Computed values

CsMgHfF7 [Cmcm, no. 63] | r2SCAN+U, scaled to measurement | Mn²⁺ luminescence energy from r2SCAN+U: 2.15 eV
Mg2Mo3O8 [P6_3mc, no. 186], ion: Cu, by: interstitial, directions: 1 | r2SCAN (on a learned potential's structures, which DFT didn't relax again where its forces were small, with any size correction from that potential's own relaxations) (remark: here with no correction for the supercell's size) | copper interstitial migration energy along the most favorable pathway: 0.64 eV
Zr2AlGe2Sb [Cmcm, no. 63] | r2SCAN | ρ: 6.65 g/cm^3 | signed distance to the hull of all other phases (positive above): 73 meV atom⁻¹ | E_coh: 4.81 eV/atom | N(EF): 0.46 per eV per atom
CuGa3As2Te2 [P-4m2] | r2SCAN+rVV10 | modulus of rigidity: 36 GPa | Young's modulus: 91 GPa